Calculated properties

DFT (r2SCAN) predicts that an O atom (bonded to 2 In and 1 Ga; 2.68 Å from the defect) at interstitial H (charge -1; as a hydroxyl; nearest metals Ga at 2.5 Å, In at 2.7 Å, Zn at 3.0 Å, In at 3.4 Å and In at 3.5 Å) in amorphous InGaZnO4 quenched at 270 K/ps (remark: such values missed their lab check; a learned potential made the glass; it may ionize in a larger cell; metals trap two of the electrons, and in HSE06 such forms are almost never as stable as charge +1) has a C_Q(¹⁷O) of 5.07 MHz and a quadrupolar asymmetry parameter η_Q of 0.30.